Relaxed structures from a DFT study of interstitial Na at the threading edge (a-type) dislocation in AlN (P63mc)

They can include metastable forms and reference structures, such as a clean host or a free molecule. Learned potentials proposed many of the starting structures, and made any amorphous part.

The defect in the dipole's cell (Al340N340Na, net moment 1 μB), relaxed in r2SCAN:
681
Lattice="26.4386 0 -0.0002 1.6211 26.9622 -0.0001 0 0 9.9566" pbc="T T T"
Al 26.379 19.251 0.003
Al 18.098 19.398 0
Al 16.821 22.177 0.002
Al 22.106 24.447 0.001
Al 19.828 22.124 0.08
Al 22.708 20.368 1.607
N 23.674 18.84 1.726
N 9.003 9.066 1.823
N 22.247 16.205 1.831
N 21.08 19.23 1.797
N 22.148 0.138 1.908
N 18.873 0.201 1.911
N 25.451 0.238 1.903
N 2.338 0.411 1.9
N 15.534 0.42 1.905
N 5.658 0.591 1.901
N 12.226 0.603 1.904
N 8.945 0.681 1.903
N 20.541 2.823 1.9
N 23.772 2.818 1.899
N 0.605 2.917 1.899
N 17.292 2.922 1.903
N 3.921 3.088 1.9
N 13.98 3.117 1.903
N 7.28 3.304 1.903
N 10.628 3.326 1.905
N 18.991 5.532 1.895
N 22.168 5.477 1.893
N 25.353 5.505 1.894
N 2.139 5.623 1.898
N 15.783 5.667 1.901
N 5.431 5.839 1.906
N 12.493 5.898 1.909
N 8.982 6.254 1.934
N 20.66 8.196 1.882
N 23.723 8.171 1.882
N 26.78 8.248 1.883
N 17.623 8.313 1.884
N 3.348 8.43 1.881
N 14.644 8.508 1.881
N 6.234 8.721 1.859
N 11.78 8.791 1.857
N 22.208 10.878 1.869
N 25.198 10.907 1.871
N 19.232 10.983 1.873
N 1.711 11.079 1.876
N 16.303 11.192 1.878
N 4.614 11.341 1.873
N 13.4 11.416 1.872
N 7.504 11.611 1.859
N 10.498 11.637 1.859
N 20.749 13.63 1.857
N 23.704 13.56 1.854
N 26.631 13.722 1.867
N 17.854 13.888 1.873
N 3.09 13.991 1.876
N 14.932 14.083 1.875
N 6.011 14.221 1.873
N 9.003 14.311 1.87
N 11.999 14.261 1.872
N 25.144 16.33 1.852
N 1.569 16.646 1.875
N 19.404 16.583 1.86
N 16.466 16.763 1.874
N 4.502 16.861 1.879
N 13.511 16.917 1.878
N 7.493 16.977 1.878
N 10.51 16.994 1.878
N 26.402 19.287 1.882
N 18.092 19.428 1.876
N 2.903 19.494 1.883
N 5.924 19.623 1.884
N 15.092 19.569 1.885
N 8.984 19.68 1.885
N 12.049 19.66 1.885
N 24.048 21.76 1.879
N 19.955 22.045 1.868
N 27.386 22.025 1.899
N 4.177 22.203 1.895
N 16.825 22.173 1.892
N 7.365 22.311 1.893
N 10.528 22.342 1.892
N 13.678 22.293 1.893
N 22.1 24.395 1.931
N 25.5 24.508 1.904
N 2.395 24.705 1.9
N 18.664 24.719 1.899
N 5.686 24.875 1.898
N 15.399 24.87 1.901
N 8.936 24.976 1.898
N 12.162 24.975 1.899
Al 22.265 17.933 2.449
Al 23.887 23.595 2.442
Al 20.235 23.778 2.447
Al 18.902 2.019 2.48
Al 22.152 1.957 2.479
Al 25.426 2.041 2.479
Al 2.296 2.203 2.479
Al 15.595 2.212 2.482
Al 5.631 2.392 2.48
Al 12.27 2.408 2.481
Al 8.955 2.494 2.48
Al 20.568 4.626 2.479
Al 23.765 4.62 2.479
Al 0.55 4.711 2.48
Al 17.36 4.725 2.481
Al 3.822 4.874 2.483
Al 14.094 4.907 2.483
Al 7.172 5.088 2.506
Al 10.73 5.122 2.499
Al 19.104 7.332 2.481
Al 22.184 7.274 2.479
Al 25.275 7.301 2.48
Al 1.911 7.414 2.484
Al 16.057 7.463 2.484
Al 4.92 7.605 2.487
Al 13.079 7.661 2.486
Al 7.764 7.915 2.49
Al 10.275 7.964 2.498
Al 20.691 9.989 2.475
Al 23.71 9.961 2.475
Al 26.722 10.04 2.478
Al 17.705 10.113 2.478
Al 3.247 10.226 2.479
Al 14.772 10.311 2.478
Al 6.149 10.5 2.475
Al 11.876 10.561 2.476
Al 9.008 10.764 2.474
Al 22.209 12.657 2.467
Al 25.205 12.685 2.471
Al 19.236 12.773 2.471
Al 1.714 12.869 2.475
Al 16.33 12.998 2.473
Al 4.618 13.13 2.477
Al 13.414 13.203 2.476
Al 7.528 13.362 2.479
Al 10.491 13.386 2.479
Al 23.721 15.317 2.46
Al 20.732 15.402 2.46
Al 26.655 15.499 2.471
Al 17.875 15.698 2.468
Al 3.099 15.784 2.477
Al 14.946 15.877 2.476
Al 6.027 15.994 2.48
Al 11.993 16.034 2.479
Al 9.006 16.08 2.48
Al 25.118 18.09 2.457
Al 1.501 18.438 2.48
Al 19.522 18.409 2.46
Al 4.45 18.644 2.481
Al 16.551 18.557 2.478
Al 13.547 18.701 2.479
Al 7.469 18.757 2.48
Al 10.513 18.774 2.479
Al 25.852 21.017 2.464
Al 18.374 21.207 2.474
Al 2.628 21.262 2.473
Al 5.805 21.403 2.476
Al 12.09 21.446 2.478
Al 15.218 21.354 2.479
Al 8.956 21.464 2.478
Al 27.23 23.804 2.478
Al 4.085 23.985 2.477
Al 16.982 23.952 2.481
Al 7.334 24.099 2.477
Al 10.547 24.132 2.478
Al 13.753 24.081 2.479
Al 22.123 26.249 2.482
Al 25.444 26.322 2.477
Al 2.336 26.495 2.478
Al 18.768 26.492 2.486
Al 5.655 26.668 2.477
Al 15.461 26.663 2.48
Al 8.938 26.775 2.478
Al 12.19 26.774 2.478
Na 21.844 21.974 3.409
N 7.73 7.833 4.345
N 10.303 7.861 4.346
N 9.011 10.733 4.331
N 23.72 15.309 4.331
N 20.711 15.374 4.334
N 22.207 17.93 4.291
N 25.1 18.094 4.327
N 19.477 18.357 4.345
N 18.898 2.036 4.392
N 22.153 1.974 4.391
N 25.427 2.063 4.389
N 2.297 2.232 4.389
N 15.599 2.228 4.393
N 5.636 2.42 4.394
N 12.269 2.431 4.396
N 8.957 2.517 4.395
N 20.569 4.636 4.384
N 23.765 4.632 4.383
N 0.548 4.728 4.383
N 17.363 4.736 4.386
N 3.819 4.897 4.388
N 14.102 4.922 4.391
N 7.194 5.125 4.396
N 10.723 5.147 4.398
N 19.109 7.326 4.373
N 22.185 7.274 4.372
N 25.272 7.302 4.372
N 1.899 7.409 4.371
N 16.073 7.449 4.372
N 4.891 7.583 4.365
N 13.113 7.63 4.366
N 20.689 9.977 4.363
N 23.712 9.954 4.363
N 26.728 10.029 4.365
N 17.699 10.093 4.366
N 3.253 10.208 4.366
N 14.768 10.287 4.367
N 6.155 10.472 4.357
N 11.872 10.529 4.356
N 22.206 12.645 4.351
N 19.221 12.749 4.356
N 25.214 12.675 4.355
N 1.73 12.852 4.363
N 16.315 12.97 4.364
N 4.635 13.108 4.364
N 13.4 13.179 4.363
N 7.538 13.341 4.354
N 10.485 13.364 4.354
N 26.664 15.489 4.353
N 17.856 15.664 4.359
N 3.111 15.764 4.367
N 14.929 15.854 4.366
N 6.036 15.979 4.365
N 11.983 16.019 4.365
N 9.006 16.068 4.364
N 1.495 18.42 4.368
N 16.528 18.536 4.37
N 4.448 18.634 4.373
N 13.536 18.691 4.373
N 7.467 18.752 4.373
N 10.508 18.769 4.373
N 25.881 21.042 4.393
N 18.253 21.199 4.374
N 2.627 21.27 4.387
N 5.801 21.412 4.383
N 15.193 21.358 4.384
N 8.952 21.471 4.381
N 12.083 21.451 4.382
N 23.831 23.572 4.391
N 20.338 23.691 4.392
N 27.217 23.833 4.395
N 4.081 24.009 4.389
N 16.997 23.975 4.398
N 7.334 24.118 4.387
N 10.548 24.148 4.387
N 13.756 24.099 4.39
N 22.119 26.271 4.405
N 25.439 26.341 4.393
N 2.336 26.526 4.39
N 18.786 26.486 4.398
N 5.657 26.696 4.39
N 15.463 26.688 4.393
N 8.94 26.797 4.39
N 12.19 26.796 4.391
Al 5.422 5.85 4.944
Al 12.51 5.903 4.941
Al 8.993 6.313 4.865
Al 9.006 9.007 4.945
Al 22.228 16.216 4.928
Al 19.391 16.556 4.945
Al 21.043 19.289 4.938
N 22.773 20.566 4.898
Al 18.868 0.232 4.972
Al 22.149 0.17 4.97
Al 25.456 0.269 4.967
Al 2.342 0.443 4.968
Al 15.539 0.433 4.972
Al 5.662 0.617 4.966
Al 12.226 0.624 4.968
Al 8.947 0.701 4.966
Al 20.54 2.844 4.968
Al 23.775 2.842 4.966
Al 0.607 2.944 4.965
Al 17.29 2.946 4.966
Al 3.922 3.117 4.963
Al 13.983 3.137 4.964
Al 7.282 3.333 4.957
Al 10.629 3.348 4.958
Al 18.996 5.543 4.963
Al 22.169 5.489 4.964
Al 25.351 5.52 4.963
Al 2.131 5.638 4.96
Al 15.794 5.676 4.959
Al 20.661 8.195 4.964
Al 23.722 8.173 4.964
Al 26.778 8.247 4.965
Al 17.626 8.305 4.965
Al 3.344 8.419 4.966
Al 14.652 8.49 4.966
Al 6.238 8.69 4.958
Al 11.777 8.75 4.958
Al 22.206 10.873 4.962
Al 25.202 10.902 4.964
Al 19.224 10.97 4.962
Al 1.721 11.066 4.966
Al 16.294 11.171 4.963
Al 4.628 11.319 4.964
Al 13.389 11.391 4.964
Al 7.519 11.582 4.963
Al 10.491 11.607 4.963
Al 20.738 13.618 4.956
Al 23.703 13.558 4.958
Al 26.641 13.711 4.962
Al 17.839 13.863 4.957
Al 3.107 13.968 4.965
Al 14.919 14.06 4.964
Al 6.027 14.199 4.967
Al 11.988 14.241 4.966
Al 9.005 14.295 4.966
Al 25.134 16.328 4.95
Al 1.577 16.622 4.967
Al 16.457 16.74 4.964
Al 4.51 16.842 4.97
Al 13.503 16.899 4.969
Al 7.496 16.965 4.97
Al 10.507 16.983 4.969
Al 23.594 18.886 4.977
Al 26.375 19.262 4.966
Al 18.084 19.403 4.962
Al 2.891 19.479 4.975
Al 5.919 19.618 4.973
Al 15.085 19.557 4.972
Al 8.982 19.677 4.971
Al 12.046 19.655 4.972
Al 24.192 21.775 5.042
Al 27.407 22.04 4.974
Al 4.179 22.215 4.972
Al 16.789 22.179 4.986
Al 7.365 22.321 4.971
Al 10.526 22.349 4.971
Al 13.669 22.299 4.974
Al 22.098 24.453 4.997
Al 25.491 24.537 4.968
Al 2.397 24.735 4.972
Al 18.702 24.688 4.986
Al 5.689 24.899 4.97
Al 15.403 24.889 4.975
Al 8.938 24.994 4.969
Al 12.163 24.991 4.97
Al 19.82 21.937 5.117
N 6.234 8.721 6.838
N 11.78 8.79 6.835
N 9.003 9.066 6.801
N 22.208 10.877 6.847
N 25.198 10.907 6.848
N 13.399 11.415 6.85
N 7.504 11.611 6.838
N 10.498 11.636 6.837
N 20.748 13.625 6.834
N 23.704 13.558 6.832
N 26.632 13.722 6.845
N 9.002 14.311 6.849
N 22.247 16.188 6.783
N 25.143 16.328 6.82
N 19.4 16.573 6.843
N 21.068 19.218 6.843
N 26.412 19.289 6.845
N 22.148 0.144 6.886
N 18.878 0.207 6.888
N 25.451 0.24 6.881
N 2.338 0.411 6.879
N 15.54 0.414 6.882
N 5.658 0.592 6.88
N 12.227 0.602 6.882
N 8.946 0.681 6.882
N 20.541 2.826 6.878
N 23.772 2.82 6.877
N 0.605 2.918 6.877
N 17.292 2.923 6.881
N 3.921 3.088 6.878
N 13.981 3.115 6.881
N 7.28 3.304 6.881
N 10.628 3.325 6.883
N 18.991 5.533 6.873
N 22.169 5.478 6.871
N 25.353 5.505 6.872
N 2.139 5.623 6.876
N 15.783 5.667 6.879
N 5.431 5.839 6.884
N 12.493 5.897 6.887
N 8.982 6.254 6.912
N 20.66 8.195 6.86
N 23.723 8.171 6.86
N 26.78 8.248 6.86
N 17.623 8.312 6.862
N 3.348 8.431 6.859
N 14.644 8.507 6.859
N 19.231 10.982 6.85
N 1.711 11.079 6.854
N 16.302 11.19 6.856
N 4.614 11.341 6.852
N 17.851 13.884 6.852
N 3.09 13.991 6.855
N 14.931 14.082 6.853
N 6.011 14.22 6.851
N 11.999 14.261 6.85
N 1.569 16.646 6.857
N 16.463 16.761 6.853
N 4.502 16.86 6.857
N 13.51 16.916 6.856
N 7.492 16.977 6.856
N 10.509 16.994 6.856
N 23.663 18.883 6.854
N 18.078 19.425 6.85
N 2.908 19.495 6.86
N 5.925 19.624 6.862
N 15.086 19.568 6.863
N 8.984 19.68 6.863
N 12.047 19.661 6.864
Al 22.665 20.463 6.86
N 19.931 22.014 6.918
N 27.404 22.027 6.88
N 4.182 22.204 6.873
N 16.817 22.167 6.885
N 7.366 22.312 6.871
N 10.527 22.342 6.872
N 13.675 22.293 6.874
N 22.113 24.409 6.907
N 25.489 24.514 6.884
N 2.395 24.707 6.88
N 18.702 24.695 6.889
N 5.687 24.876 6.877
N 15.406 24.868 6.882
N 8.937 24.977 6.877
N 12.164 24.975 6.878
N 24.148 21.79 6.973
Al 22.209 12.656 7.443
Al 25.206 12.684 7.448
Al 19.235 12.77 7.448
Al 23.72 15.316 7.431
Al 20.734 15.396 7.432
Al 26.653 15.498 7.447
Al 17.872 15.692 7.444
Al 22.244 17.903 7.402
Al 25.141 18.082 7.429
Al 19.511 18.402 7.415
Al 18.902 2.02 7.459
Al 22.152 1.959 7.458
Al 25.427 2.042 7.457
Al 2.296 2.203 7.458
Al 15.597 2.208 7.458
Al 5.631 2.392 7.458
Al 12.271 2.406 7.458
Al 8.956 2.494 7.458
Al 20.568 4.627 7.458
Al 23.765 4.621 7.457
Al 0.551 4.711 7.458
Al 17.36 4.725 7.459
Al 3.823 4.874 7.461
Al 14.095 4.906 7.461
Al 7.172 5.088 7.485
Al 10.73 5.121 7.477
Al 19.104 7.332 7.459
Al 22.184 7.275 7.457
Al 25.276 7.301 7.458
Al 1.912 7.414 7.462
Al 16.057 7.463 7.462
Al 4.92 7.605 7.465
Al 13.079 7.66 7.464
Al 7.763 7.915 7.468
Al 10.275 7.964 7.477
Al 20.691 9.988 7.453
Al 23.711 9.961 7.453
Al 26.723 10.039 7.456
Al 17.705 10.112 7.456
Al 3.247 10.226 7.457
Al 14.771 10.311 7.456
Al 6.149 10.5 7.454
Al 11.875 10.561 7.454
Al 9.008 10.764 7.453
Al 1.714 12.869 7.453
Al 16.329 12.996 7.451
Al 4.619 13.13 7.455
Al 13.413 13.203 7.454
Al 7.528 13.361 7.458
Al 10.491 13.385 7.457
Al 3.1 15.783 7.456
Al 14.943 15.875 7.453
Al 6.027 15.994 7.459
Al 11.992 16.034 7.457
Al 9.006 16.08 7.458
Al 1.506 18.441 7.458
Al 4.453 18.644 7.459
Al 16.546 18.555 7.452
Al 13.544 18.7 7.457
Al 7.47 18.756 7.458
Al 10.512 18.774 7.458
Al 25.885 21.015 7.463
Al 18.369 21.196 7.458
Al 2.636 21.263 7.453
Al 5.807 21.404 7.455
Al 12.089 21.445 7.457
Al 15.214 21.352 7.457
Al 8.956 21.464 7.456
Al 23.852 23.593 7.466
Al 20.316 23.704 7.453
Al 27.222 23.807 7.451
Al 17.004 23.949 7.45
Al 4.084 23.986 7.455
Al 7.334 24.099 7.456
Al 10.548 24.132 7.457
Al 13.757 24.081 7.457
Al 22.122 26.256 7.463
Al 25.443 26.323 7.454
Al 2.336 26.496 7.456
Al 18.781 26.476 7.453
Al 5.655 26.668 7.456
Al 15.465 26.661 7.457
Al 8.938 26.775 7.456
Al 12.191 26.774 7.457
N 22.229 17.819 9.241
N 25.273 7.301 9.35
N 1.9 7.408 9.349
N 16.073 7.449 9.35
N 4.891 7.582 9.343
N 13.112 7.631 9.344
N 7.73 7.833 9.323
N 10.303 7.861 9.325
N 20.688 9.974 9.341
N 23.713 9.951 9.341
N 26.73 10.025 9.343
N 17.698 10.091 9.344
N 3.255 10.206 9.344
N 14.767 10.287 9.345
N 6.156 10.472 9.335
N 11.872 10.529 9.334
N 9.011 10.733 9.31
N 22.207 12.637 9.329
N 19.217 12.742 9.334
N 25.221 12.664 9.332
N 1.734 12.848 9.341
N 16.314 12.97 9.343
N 4.636 13.108 9.342
N 13.4 13.18 9.342
N 7.539 13.341 9.333
N 10.485 13.365 9.332
N 23.735 15.284 9.311
N 20.711 15.355 9.314
N 26.673 15.477 9.331
N 17.855 15.664 9.336
N 3.115 15.763 9.345
N 14.932 15.856 9.345
N 6.037 15.979 9.343
N 11.984 16.019 9.343
N 9.007 16.068 9.342
N 25.156 18.053 9.287
N 1.502 18.422 9.348
N 19.483 18.357 9.314
N 16.543 18.542 9.35
N 18.9 2.04 9.372
N 22.154 1.976 9.37
N 25.428 2.065 9.367
N 2.297 2.232 9.367
N 15.596 2.236 9.369
N 5.636 2.42 9.372
N 12.269 2.431 9.374
N 8.957 2.516 9.373
N 20.569 4.637 9.362
N 23.765 4.633 9.361
N 0.548 4.729 9.362
N 17.363 4.737 9.364
N 3.82 4.896 9.366
N 14.1 4.925 9.368
N 7.194 5.125 9.374
N 10.723 5.147 9.376
N 19.109 7.326 9.351
N 22.185 7.273 9.35
N 4.451 18.635 9.351
N 13.543 18.692 9.352
N 7.469 18.752 9.351
N 10.511 18.77 9.351
N 25.856 21.02 9.384
N 18.36 21.192 9.37
N 2.62 21.27 9.369
N 5.8 21.412 9.362
N 15.222 21.354 9.364
N 8.955 21.471 9.36
N 12.092 21.45 9.361
N 23.837 23.622 9.39
N 20.332 23.782 9.38
N 27.213 23.829 9.37
N 4.081 24.008 9.367
N 17.007 23.972 9.371
N 7.334 24.117 9.365
N 10.55 24.147 9.365
N 13.76 24.097 9.368
N 22.122 26.277 9.386
N 25.443 26.347 9.373
N 2.336 26.525 9.369
N 18.779 26.516 9.368
N 5.657 26.695 9.369
N 15.464 26.687 9.372
N 8.941 26.797 9.369
N 12.191 26.794 9.37
N 22.641 20.511 9.66
Al 8.993 6.313 9.843
Al 23.617 18.819 9.803
Al 18.87 0.237 9.948
Al 22.151 0.171 9.947
Al 25.457 0.271 9.945
Al 2.342 0.442 9.946
Al 15.534 0.446 9.948
Al 5.662 0.617 9.945
Al 12.226 0.624 9.945
Al 8.947 0.7 9.944
Al 20.541 2.845 9.946
Al 23.776 2.842 9.944
Al 0.608 2.945 9.943
Al 17.29 2.948 9.944
Al 3.922 3.116 9.942
Al 13.981 3.141 9.942
Al 7.282 3.333 9.936
Al 10.629 3.349 9.936
Al 18.996 5.543 9.941
Al 22.17 5.489 9.942
Al 25.352 5.519 9.941
Al 2.132 5.638 9.938
Al 15.793 5.677 9.937
Al 5.423 5.849 9.922
Al 12.509 5.905 9.919
Al 20.66 8.193 9.942
Al 23.722 8.171 9.942
Al 26.779 8.245 9.944
Al 17.626 8.304 9.943
Al 3.344 8.418 9.945
Al 14.651 8.491 9.944
Al 6.238 8.689 9.936
Al 11.777 8.751 9.936
Al 9.006 9.007 9.923
Al 22.206 10.867 9.94
Al 25.205 10.895 9.943
Al 19.223 10.966 9.941
Al 1.723 11.063 9.944
Al 16.294 11.17 9.941
Al 4.629 11.319 9.943
Al 13.389 11.392 9.943
Al 7.519 11.582 9.941
Al 10.491 11.608 9.942
Al 23.71 13.539 9.936
Al 20.735 13.602 9.935
Al 26.646 13.703 9.941
Al 17.839 13.86 9.936
Al 3.108 13.968 9.943
Al 14.919 14.061 9.943
Al 6.028 14.2 9.945
Al 11.989 14.241 9.945
Al 9.006 14.295 9.944
Al 22.24 16.153 9.932
Al 25.146 16.305 9.938
Al 19.393 16.537 9.922
Al 1.58 16.621 9.942
Al 16.459 16.741 9.942
Al 4.512 16.843 9.949
Al 13.504 16.9 9.948
Al 7.497 16.966 9.948
Al 10.508 16.983 9.948
Al 21.086 19.092 9.869
Al 8.984 19.677 9.95
Al 24.099 21.787 9.853
Al 7.365 22.321 9.949
Al 10.53 22.349 9.949
Al 25.498 24.543 9.942
Al 2.395 24.732 9.947
Al 18.678 24.74 9.945
Al 5.689 24.898 9.948
Al 15.404 24.887 9.95
Al 8.939 24.993 9.947
Al 12.165 24.989 9.948
Al 2.894 19.48 9.955
Al 5.921 19.618 9.952
Al 15.093 19.555 9.953
Al 12.05 19.655 9.95
Al 27.389 22.036 9.953
Al 4.176 22.215 9.95
Al 13.682 22.297 9.951
